Simulation summary

crystal  symmetry  system  experiment  method  remark  result
Mg3PdAl3Ge2  P-62m  -  -  PBEsol  -  near-Fermi-level density of states (DOS, window half-width ≈ 0.2 eV) 0.190 states/eV per atom; Hill-averaged shear modulus GH 42.69 GPa; Hill-averaged Young's modulus 109.0 GPa; stiffness matrix element C11 141.9 GPa; stiffness matrix element C12 50.05 GPa; stiffness matrix element C13 55.24 GPa
Co1 Cu1 Ni1 Ti1  P4mm  -  -  OFR2  -  calculated electronic band gap 0.00 eV
Co1 Ti4  I4/m  (100) facet, 14.0 Å film  -  r2SCAN  -  near-Fermi-level density of states (DOS, window half-width ≈ 0.2 eV) 1.182 states/eV per atom
Al1 N6 Sc4 Y1  Pmmm  Sn-on-Sc substitution (site 2 of 2), 1 in 8  -  N12  -  calculated largest eigenvalue gap in the neighborhood of the Fermi level 0.378 eV; calculated HOMO-LUMO energy gap ΔEHL 0.000 eV
Ca2Au3Ga4Al  C222  Sn substituting for Ga (site 2 of 3), 1 in 12  -  AM05  -  near-Fermi-level density of states (DOS, window half-width ≈ 0.4 eV) 0.388 states/eV per atom
Mg2 O3 Sr1  Immm  (100) facet, 10.0 Å film  -  HISS+SOC  -  calculated Eg (direct) 4.327 eV
Ir1 O6 Ru2  P-3m1  (10-11) facet, 11.2 Å film  -  LDA  doubtful: it includes the strain energy of another functional's geometry  E_surf 1.43 J/m2
CoCr2Te4  C2/m  -  -  HSE12  -  near-Fermi-level density of states (DOS, window half-width ≈ 0.2 eV) 0.211 states/eV per atom; spin polarization near the Fermi level 31.48 %; maximum site-projected spin moment 3.510 Bohr magnetons
Hf2 O6 Ti1  P42/mnm  (001) facet, 9.4 Å film  -  HLE17  -  ionization potential 6.59 eV
Mg1 S2 Zn1  Pna21  -  -  revPBE0  -  calculated largest eigenvalue gap in the neighborhood of the Fermi level 4.701 eV; calculated HOMO-LUMO energy gap ΔEHL 4.701 eV
Al1 C1 Mo2  R3m  B-on-C substitution, 25% B  -  r2SCAN  -  length of lattice vector a 3.023 Å; unit-cell edge length c 20.17 Å; average distance from the impurity site to the 6 nearest atoms 2.144 Å; relative variation of the volume per atom 0.786 %
Ir8 Nb1  I4/mmm  (110) facet, 5.8 Å film  -  r2SCAN  -  calculated electronic band gap 0.00 eV
Au1 Pb3  I-42m  (101) facet, 8.0 Å film  bulk Au1 Pb3 (tetragonal, I-42m): band gap 0 eV (a metal, no gap)  LDA  -  calculated electronic band gap 0.00 eV
Ag4 Cu1 La5  P4/mmm  (110) facet, 10.4 Å film  -  HISS  -  calculated electronic band gap 0.00 eV
O5 Ti1 W1  Cm  (010) facet, 7.6 Å film  -  HISS  -  calculated electronic band gap 4.45 eV
TiAl3Ir4Co16  P-43m  -  -  revTPSS  doubtful  near-Fermi-level density of states (DOS, window half-width ≈ 0.4 eV) 1.108 states/eV per atom; spin polarization near the Fermi level -62.17 %; maximum site-projected spin moment 1.606 Bohr magnetons